Computed values

When Au2SrZn2 (No. 129) (on the lattice of SrAu2Al2) is calculated with HSE06, the bulk modulus is 72 GPa.
When Al2CoMnPt2Ti2 (No. 115) is calculated with PET-OMat-S (machine-learned potential) (remark: without LO-TO splitting), the highest zone-center phonon frequency is 378 cm⁻¹.
We ran LDA on Zn2PAs3 (Cmc21) (remark: doubtful: the gap is so narrow that the bands may be inverted) and found that its hole mass (harmonic mean over directions) is 0.092 m_e.
When a 2D form of Hf3S8Ti (-3% biaxial strain in its plane) is calculated with HSE06, the ionization potential is 6.57 eV.
When RbTaH6 (Cmme) (at 2.5 GPa) is calculated with rVV10, the volume is 11.1 Å³ per atom.
We ran HSE06 on NaCl (R3m) (on the lattice of AgCl) and found that its calculated smallest direct gap is 6.644 eV and its hole mass (harmonic mean over directions) is 2.075 m_e. Experimentally, unstrained NaCl (Fm-3m) has a band gap of 9.0 eV (approximate, optical absorption).
We ran HSE06+D3 on FH3Si (No. 14) and found that its volume is 13.6 Å³ per atom.
We ran PBEsol on AsGa3In3Sb5 (No. 25) and found that its density of states within about 0.4 eV of the Fermi level is 0.387 states/eV per atom.
We ran rev-vdW-DF2 on PtSe4Ti (No. 10) (on the lattice of TiPtS4) and found that its density of states within about 0.2 eV of the Fermi level is 0.315 states/eV per atom.
We ran SevenNet-0 (machine-learned potential) on SnSiO3 (P2/c) and found that its volume is 15.5 Å³ per atom.
We ran HSE06+D3 on CF3I3Si (No. 12) and found that its density is 3.171 g/cm³, its mean distance to the nearest neighbour is 1.823 Å, its lattice constant a is 12.68 Å, its lattice constant b is 10.90 Å, its lattice constant c is 7.344 Å and its β of the conventional cell is 99.69 °.
We ran LDA on Ti4SnC2Se (P-6m2) (at 20 GPa) and found that its density of states within about 0.2 eV of the Fermi level is 0.392 states/eV per atom.
When CoHfNiSi2 (No. 66) (+1.2% biaxial strain in the (001) plane) is calculated with r2SCAN, the lattice constant a is 5.272 Å, the lattice constant b is 9.761 Å, the lattice constant c is 5.197 Å, the density is 8.749 g/cm³, the mean distance to the nearest neighbour is 2.364 Å and the shortest distance from Ni to its first shell of neighbours is 2.261 Å.
When MoNb2S6Se2W (No. 1) (-1% biaxial strain in the (001) plane) is calculated with r2SCAN+D3(BJ), the volume is 18.8 Å³ per atom.
When Al2CuNi5 (No. 139) is calculated with PBEsol, the density of states within about 0.2 eV of the Fermi level is 0.747 states/eV per atom.
We ran PET-OMat-S (machine-learned potential) on AgCl3 (No. 166) and found that its shear modulus (Hill average) is 4.00 GPa, its Young's modulus (Hill average) is 11.37 GPa, its elastic constant C11 is 23.33 GPa, its elastic constant C12 is 15.77 GPa, its elastic constant C13 is 26.81 GPa and its elastic constant C33 is 85.03 GPa.
We ran PBEsol on Au9MnNb2 (No. 123) and found that its formation energy is 0.13 eV per atom.
When Ba4BiPSe (No. 107) is calculated with r2SCAN, the mean electron effective mass is 0.16 electron masses.
When Cd3PbS3Se (No. 123) (on the lattice of Cd3HgS3Se) is calculated with PBEsol, the reflectance at 589 nm is 41.90 %, the refractive index at 589 nm is 4.318, the refractive index at 193 nm is 1.264 and the extinction coefficient at 193 nm is 1.904.
When BaSrSnO4 (Cmcm) is calculated with MACE-MPA-0 (machine-learned potential) (remark: without LO-TO splitting), the highest zone-center phonon frequency is 699 cm⁻¹.
We ran HSE06 on GdRbTe2 (No. 166) and found that its net magnetic moment is 1.75 μB per atom.
When Bi2ClInS4 (No. 12) is calculated with LAK (remark: doubtful: it includes the strain energy of another functional's geometry), the formation energy is -0.72 eV per atom.
When pyrite-type O2Pt (-2.4% biaxial strain in the (111) plane) is calculated with PBEsol, the energy relative to the unstrained cell is 21.21 meV/atom and the mean in-plane stress, positive in tension is -14.56 GPa.
We ran GW (G0W0@PBEsol) on cubic perovskite BaO3Ti and found that its calculated smallest direct gap is 3.261 eV. In the lab, BaO3Ti (Pm-3m) shows a band gap of 3.41 eV (thermal gap from high-temperature equilibrium conductivity (above 600 C), conductivity minimum vs PO2).